Computed values

| crystal | space group | functional | remark | formation energy per atom [eV per atom] | measured |
|---|---|---|---|---|---|
| ordered Ni₂Ge₀.₅Si₀.₅ | No. 99 | DFT-LDA | - | -0.45 | - |
| ordered BaAs₁.₂₅P₁.₇₅ | No. 1 | DFT (PBEsol) | - | -0.65 | - |
| CsK₄CuO₂Se | No. 123 | PBEsol+D3 | - | -1.11 | - |
| ordered Zr₀.₇₅Ti₀.₂₅F₂ | No. 160 | r2SCAN+D3(BJ) | - | -3.13 | - |
| Ta₂WSnTe₈ | No. 156 | vdW-DF3-opt2 | - | -0.12 | - |
| Y₃SbBi₂ | No. 164 | r2SCAN+SOC | - | -1.22 | - |
| CoCu₂Sn₂ | No. 187 | SOGGA | - | -0.13 | - |
| AuSn | No. 11 | LAK | doubtful: it includes the strain energy of another functional's geometry | 0.06 | AuSn (nickel arsenide structure, P63/mmc): formation enthalpy = -31 kJ/mol |
| Cs₂HfBr₄I₂ | No. 139 | DFT-LDA | doubtful: it includes the strain energy of another functional's geometry | -1.83 | - |
| V₂CrMoPt₈ | No. 69 | r2SCAN meta-GGA | not the ground state; doubtful | -0.47 | - |
| AgGeP | No. 160 | SOGGA | - | 0.07 | - |
| HgMgZn₂SeTe₃ | No. 6 | DFT (PBEsol) | - | -0.46 | - |
| KLiZnSe₂ | No. 119 | DFT-LDA | doubtful: it includes the strain energy of another functional's geometry | -1.07 | - |
| tantalum phosphide | No. 109 | DFT (PBEsol) | - | -1.03 | - |
| BaZn₂SiSn | No. 107 | DFT (PBEsol) | - | -0.36 | - |
| WRu₂Co | No. 123 | PET-OMat-S (machine-learned potential) | - | -0.02 | - |